Simulation summary

formula	case	method	remark	vacuum-level shift ΔE_vac from the unmodified surface, with the slab-interior potential as reference [eV]
reconstructed hydroxylated (0001) surface of hexagonal La2O3 with 5.0 of its OH groups per nm² replaced by bromine	A = 1.20 nm² per surface cell	HSE06//r2SCAN+rVV10	a rebuilt layer, which a real surface needn't reach	2.45
rearranged NH2- and NH-terminated amorphous Si3N4 surface in which 3.4 NH2 groups per nm² have been replaced by fluorine	A = 1.16 nm² per surface cell	rev-vdW-DF2//r2SCAN+rVV10	a rebuilt layer, which a real surface needn't reach; one patch of a glass that a learned potential made; the starting surface has a lower form	1.03
fluorinated monoclinic ZrO2(001), with 7.5 bridging F per nm², after replacing 0.9 O per nm² by 2 F each	A = 1.07 nm² per surface cell	RPBE//r2SCAN+rVV10	a rebuilt layer, which a real surface needn't reach	0.28
α-quartz SiO2(0001) with 9.7 F per nm², after replacing 0.7 O per nm² by 2 F each	1.44 nm² cell	HSE06//r2SCAN+rVV10	-	0.01
TiO2-terminated tetragonal SrTiO3 (001), originally clean, after adsorbing 7.4 HCl per square nanometre	A = 1.21 nm² per surface cell	rev-vdW-DF2//r2SCAN+rVV10	a rebuilt layer, which a real surface needn't reach	0.81
initially bare diamond(100), with symmetric dimers (2×1), after adsorbing 15.8 HF per nm²	A = 1.01 nm² per surface cell	r2SCAN+rVV10	r2SCAN+rVV10's magnetism here may be an artefact; this method missed its lab check on level shifts	0.13
initially clean monoclinic WO3(001) with 0.9 O per nm² each replaced by 2 F	A = 1.08 nm² per surface cell	HSE06//r2SCAN+rVV10	-	0.29
initially bare Ge(100), with buckled dimers (p(2×2)), after adsorbing 1.6 I per nm²	1.28 nm² cell	HSE06//r2SCAN+rVV10	r2SCAN+rVV10 missed its lab check on level shifts	0.42